Relaxed structures from a DFT study of the ligand transfer Cl* + Hdmae → dmae* + HCl (dmae = 2-dimethylaminoethoxide), which hands dmae to a top Cu atom (originally bonded to 3 Cl) on CuCl(110)

They can include metastable forms and reference structures, such as a clean host or a free molecule. Learned potentials proposed many of the starting structures, and made any amorphous part.

A slab (C4Cl40Cu40H11NO), relaxed in r2SCAN+rVV10 with the first 32 atoms held:
97
Lattice="13.0353 0 0 -4.3451 12.2898 0 0 0 25" pbc="T T F"
Cl 12.092 0.632 6
Cl 7.573 3.756 6.148
Cl -0.889 9.803 6.06
Cl 0.627 3.82 6.333
Cl 3.107 6.953 6.313
Cl 5.099 0.715 6.448
Cl 9.608 7.147 6.45
Cl 5.309 10.296 6.463
Cu 8.016 5.711 7.099
Cu 1.366 5.764 7.077
Cu 10.294 0.225 7.223
Cu 11.758 2.483 7.181
Cu 5.871 2.699 7.224
Cu 3.611 8.974 7.188
Cu -2.691 9.455 7.329
Cu -1.094 11.67 7.266
Cu 2.145 3.43 7.918
Cu 6.045 8.844 7.964
Cu 6.531 0.424 8.143
Cu -1.965 7.074 8.071
Cl 1.945 0.923 8.221
Cl 4.275 4.064 8.2
Cu 4.342 6.754 8.201
Cu 12.612 0.35 8.257
Cu 8.169 3.28 8.26
Cl 10.572 4.003 8.264
Cu -0.366 9.421 8.283
Cl 8.449 10.142 8.255
Cl 1.986 10.181 8.281
Cl 8.697 0.835 8.622
Cl 6.624 6.789 8.587
Cl 0.17 7.002 8.607
Cu 11.814 2.808 9.722
Cu 5.524 2.928 9.729
Cu 3.291 9.004 9.732
Cu -1.487 11.901 9.789
Cu -3.128 9.484 9.872
Cl 0.999 3.758 10.037
Cl 5.464 9.861 10.147
Cl 5.296 0.728 10.21
Cl 9.809 7.033 10.159
Cl 7.551 3.845 10.35
Cl 3.25 6.792 10.277
Cl 11.876 0.642 10.374
Cl -0.938 9.855 10.473
Cu 1.039 5.985 10.695
Cu 5.317 12.049 10.69
Cu 7.839 6.127 10.809
Cl 2.229 0.731 11.842
Cl 10.99 3.878 11.836
Cl 2.362 10.023 11.824
Cl 8.673 9.993 11.949
Cu 2.177 3.871 11.977
Cl 8.508 0.913 12.233
Cl 4.432 3.672 12.151
Cu 10.378 6.273 12.241
Cl -0.275 6.98 12.246
Cu 6.337 9.455 12.219
Cu 5.949 0.406 12.3
Cl 6.323 6.952 12.283
Cu 0.158 0.18 12.43
Cu 8.878 3.554 12.389
Cu 3.973 5.879 12.399
Cu 0.332 10.184 12.631
Cu -0.781 2.557 13.186
Cu 1.517 5.99 13.21
Cu 3.964 9.484 13.228
Cu 5.424 11.647 13.22
Cu 8.054 5.792 13.314
Cu -2.963 8.876 13.308
Cu 3.754 0.181 13.463
Cl 0.946 3.831 13.939
Cu 5.109 2.505 14.024
Cl 7.435 3.734 14.044
Cl 3.174 7.277 13.991
Cl 11.73 0.602 14.051
Cl -1.252 10.127 14.122
Cl 9.731 6.917 14.32
Cl 5.77 9.799 14.449
Cl 5.819 0.338 14.502
H 1.954 1.838 14.588
O 2.565 1.161 14.922
H 4.004 5.088 15.27
H 5.736 4.992 15.631
N 4.654 3.215 15.979
H 2.588 3.526 16.033
C 4.744 4.688 15.96
C 2.88 1.435 16.29
C 3.317 2.866 16.509
H 6.672 2.947 16.515
H 3.652 0.715 16.564
H 1.998 1.239 16.908
C 5.684 2.696 16.898
H 5.61 1.613 16.975
H 4.556 5.1 16.961
H 3.294 3.084 17.588
H 5.557 3.139 17.895

A slab (C4Cl40Cu40H11NO), relaxed in r2SCAN+rVV10 with the first 32 atoms held:
97
Lattice="13.0353 0 0 -4.3451 12.2898 0 0 0 25" pbc="T T F"
Cl 12.092 0.632 6
Cl 7.573 3.756 6.148
Cl -0.889 9.803 6.06
Cl 0.627 3.82 6.333
Cl 3.107 6.953 6.313
Cl 5.099 0.715 6.448
Cl 9.608 7.147 6.45
Cl 5.309 10.296 6.463
Cu 8.016 5.711 7.099
Cu 1.366 5.764 7.077
Cu 10.294 0.225 7.223
Cu 11.758 2.483 7.181
Cu 5.871 2.699 7.224
Cu 3.611 8.974 7.188
Cu -2.691 9.455 7.329
Cu -1.094 11.67 7.266
Cu 2.145 3.43 7.918
Cu 6.045 8.844 7.964
Cu 6.531 0.424 8.143
Cu -1.965 7.074 8.071
Cl 1.945 0.923 8.221
Cl 4.275 4.064 8.2
Cu 4.342 6.754 8.201
Cu 12.612 0.35 8.257
Cu 8.169 3.28 8.26
Cl 10.572 4.003 8.264
Cu -0.366 9.421 8.283
Cl 8.449 10.142 8.255
Cl 1.986 10.181 8.281
Cl 8.697 0.835 8.622
Cl 6.624 6.789 8.587
Cl 0.17 7.002 8.607
Cu 5.485 2.856 9.705
Cu 3.254 8.925 9.694
Cu 11.899 3.004 9.775
Cu -3.195 9.239 9.823
Cu 3.145 0.021 9.937
Cl 1.042 3.813 10.067
Cl 5.401 9.945 10.078
Cl 9.769 6.925 10.187
Cl 5.369 0.677 10.269
Cl 11.82 0.748 10.302
Cl 7.531 3.836 10.347
Cl 3.264 6.77 10.306
Cl -1.099 10.017 10.373
Cu 1.079 6.015 10.791
Cu 5.293 12.065 10.81
Cu 7.666 6.083 10.909
Cl 2.049 0.891 11.909
Cl 11.019 3.844 11.921
Cl 2.257 9.807 11.879
Cl 8.622 10.034 11.896
Cl 4.433 3.741 11.978
Cu 2.117 3.692 12.141
Cl 6.212 7.273 12.131
Cu 6.239 9.893 12.217
Cu 12.882 0.122 12.259
Cu 8.846 4.158 12.291
Cl -0.221 7.141 12.271
Cl 8.607 1.014 12.377
Cu 9.762 6.57 12.359
Cu 1.498 11.787 12.444
Cu 0.032 9.554 12.504
Cu 3.82 5.719 12.709
Cu 3.974 11.014 12.793
Cu 10.507 0.099 13.233
Cu 11.972 2.349 13.237
Cu -0.892 12.008 13.235
Cu 1.348 5.838 13.336
Cu 9.82 8.921 13.402
Cu 7.432 5.976 13.509
Cl 5.223 0.913 13.985
Cl 0.799 3.751 13.973
Cu 5.251 3.9 14.064
Cl 3.019 7.158 14.136
Cl 7.676 3.825 14.157
Cl -1.389 10.048 14.186
Cl 5.444 10.173 14.297
Cl 12.327 0.549 14.466
Cl 9.548 6.994 14.483
H 5.354 7.058 14.85
O 6.165 6.594 15.114
H 3.474 2.337 15.74
H 2.767 3.961 15.695
N 4.846 3.913 16.043
C 3.495 3.327 16.195
H 5.798 2.056 16.328
H 3.946 5.783 16.282
C 6.046 6.114 16.453
H 6.806 3.453 16.71
C 4.818 5.255 16.673
H 6.973 5.575 16.653
C 5.799 3.049 16.773
H 5.997 6.964 17.14
H 3.236 3.241 17.259
H 5.497 2.976 17.826
H 4.673 5.126 17.756

A slab (C4Cl40Cu40H11NO), relaxed in r2SCAN+rVV10 with the first 32 atoms held:
97
Lattice="13.0353 0 0 -4.3451 12.2898 0 0 0 25" pbc="T T F"
Cl 12.092 0.632 6
Cl 7.573 3.756 6.148
Cl -0.889 9.803 6.06
Cl 0.627 3.82 6.333
Cl 3.107 6.953 6.313
Cl 5.099 0.715 6.448
Cl 9.608 7.147 6.45
Cl 5.309 10.296 6.463
Cu 8.016 5.711 7.099
Cu 1.366 5.764 7.077
Cu 10.294 0.225 7.223
Cu 11.758 2.483 7.181
Cu 5.871 2.699 7.224
Cu 3.611 8.974 7.188
Cu -2.691 9.455 7.329
Cu -1.094 11.67 7.266
Cu 2.145 3.43 7.918
Cu 6.045 8.844 7.964
Cu 6.531 0.424 8.143
Cu -1.965 7.074 8.071
Cl 1.945 0.923 8.221
Cl 4.275 4.064 8.2
Cu 4.342 6.754 8.201
Cu 12.612 0.35 8.257
Cu 8.169 3.28 8.26
Cl 10.572 4.003 8.264
Cu -0.366 9.421 8.283
Cl 8.449 10.142 8.255
Cl 1.986 10.181 8.281
Cl 8.697 0.835 8.622
Cl 6.624 6.789 8.587
Cl 0.17 7.002 8.607
Cu 11.742 2.756 9.724
Cu 3.279 9.035 9.747
Cu 5.544 2.969 9.751
Cu -1.258 12.116 9.827
Cu -3.246 9.338 9.887
Cl 0.962 3.714 10.02
Cl 5.3 0.721 10.191
Cl 9.871 6.971 10.17
Cl 5.426 9.888 10.151
Cl 3.229 6.826 10.27
Cl 11.87 0.606 10.387
Cl 7.599 3.824 10.377
Cl -1.062 9.923 10.399
Cu 1.094 5.898 10.698
Cu 5.28 12.086 10.698
Cu 7.997 6.036 11.05
Cl 2.254 0.765 11.926
Cl 4.27 3.716 11.873
Cl 11.053 3.857 11.918
Cl 2.222 10.03 11.921
Cl 8.633 9.902 12.01
Cu 1.828 3.528 12.08
Cl -0.142 7.019 12.238
Cl 6.299 6.955 12.206
Cu 6.271 9.448 12.218
Cu 6.088 0.15 12.252
Cl 8.417 0.866 12.263
Cu 10.363 6.223 12.273
Cu 3.988 5.879 12.383
Cu 0.174 0.308 12.462
Cu 8.931 4.05 12.503
Cu 0.132 9.469 12.53
Cu 1.55 5.82 13.223
Cu 3.902 9.416 13.232
Cu 5.347 11.628 13.22
Cu -0.533 2.649 13.283
Cu 5.673 2.626 13.265
Cu 9.713 8.476 13.309
Cu -0.66 11.839 13.254
Cu 8.098 6.37 13.589
Cl 11.664 0.681 13.977
Cl 7.395 3.871 14.038
Cl 3.193 7.209 13.988
Cl -1.428 9.888 14.061
Cl 1.159 3.795 14.202
Cl 5.315 0.688 14.31
Cl 5.715 9.82 14.445
Cl 10.183 6.668 14.511
H 6.071 6.616 15.204
O 7.002 6.949 15.261
H 5.02 3.727 15.838
H 3.475 4.59 15.922
C 4.424 4.421 16.435
N 5.13 5.684 16.57
C 7.328 6.702 16.634
H 6.893 4.603 16.709
H 8.392 6.474 16.705
H 3.372 6.774 16.851
C 6.478 5.527 17.111
H 7.13 7.612 17.21
C 4.345 6.652 17.324
H 4.841 7.624 17.324
H 4.214 3.949 17.408
H 6.489 5.461 18.21
H 4.196 6.333 18.368

A slab (C4Cl39Cu40H10NO), relaxed in r2SCAN+rVV10 with the first 32 atoms held:
95
Lattice="13.0353 0 0 -4.3451 12.2898 0 0 0 25" pbc="T T F"
Cl 12.092 0.632 6
Cl 7.573 3.756 6.148
Cl -0.889 9.803 6.06
Cl 0.627 3.82 6.333
Cl 3.107 6.953 6.313
Cl 5.099 0.715 6.448
Cl 9.608 7.147 6.45
Cl 5.309 10.296 6.463
Cu 8.016 5.711 7.099
Cu 1.366 5.764 7.077
Cu 10.294 0.225 7.223
Cu 11.758 2.483 7.181
Cu 5.871 2.699 7.224
Cu 3.611 8.974 7.188
Cu -2.691 9.455 7.329
Cu -1.094 11.67 7.266
Cu 2.145 3.43 7.918
Cu 6.045 8.844 7.964
Cu 6.531 0.424 8.143
Cu -1.965 7.074 8.071
Cl 1.945 0.923 8.221
Cl 4.275 4.064 8.2
Cu 4.342 6.754 8.201
Cu 12.612 0.35 8.257
Cu 8.169 3.28 8.26
Cl 10.572 4.003 8.264
Cu -0.366 9.421 8.283
Cl 8.449 10.142 8.255
Cl 1.986 10.181 8.281
Cl 8.697 0.835 8.622
Cl 6.624 6.789 8.587
Cl 0.17 7.002 8.607
Cu 5.216 2.724 9.714
Cu 11.859 2.885 9.74
Cu 3.209 8.898 9.7
Cu -3.114 9.502 9.847
Cu -1.315 12.003 9.79
Cl 0.995 3.769 10.067
Cl 5.382 9.936 10.075
Cl 5.319 0.57 10.199
Cl 9.895 7.055 10.161
Cl 7.385 3.812 10.34
Cl 3.32 6.757 10.323
Cl 11.873 0.691 10.371
Cl -0.945 9.863 10.455
Cu 7.908 6.106 10.692
Cu 5.332 12.094 10.727
Cu 1.256 5.954 10.869
Cu 9.079 4.103 11.688
Cl 4.172 3.642 11.772
Cl 2.274 0.618 11.925
Cl 2.306 9.855 11.924
Cl 8.721 10.036 11.939
Cu 1.8 2.933 12.061
Cl 11.184 3.846 12.071
Cl 6.474 7.185 12.055
Cu 6.367 9.584 12.094
Cu 10.544 6.252 12.209
Cu 1.911 12.069 12.235
Cl 8.48 0.876 12.292
Cl -0.123 6.921 12.323
Cu 0.142 0.231 12.419
Cu 0.184 9.254 12.572
Cu 2.855 5.212 12.908
Cu 8.131 5.887 13.248
Cu 9.881 8.678 13.247
Cu 4.068 9.376 13.186
Cu 5.42 11.638 13.237
Cu -0.362 2.53 13.394
Cu -0.407 11.698 13.357
Cu 5.14 5.976 13.8
Cl 5.346 1.005 13.876
Cu 4.592 3.519 13.935
Cl 3.323 7.175 13.955
Cl 11.737 0.641 14.066
Cl 1.267 3.843 14.109
O 6.695 4.911 14.221
Cl -1.312 9.87 14.152
Cl 9.874 6.76 14.349
Cl 5.865 9.801 14.405
C 6.97 4.686 15.597
H 8.028 4.425 15.722
H 6.517 2.585 15.759
N 4.709 3.605 15.927
H 4.597 5.714 16.124
H 4.485 1.52 16.197
C 6.171 3.529 16.185
H 6.803 5.602 16.18
H 2.981 2.459 16.292
H 3.07 4.857 16.332
C 4.138 4.819 16.542
C 4.039 2.444 16.554
H 6.346 3.5 17.272
H 4.144 2.501 17.645
H 4.3 4.799 17.627
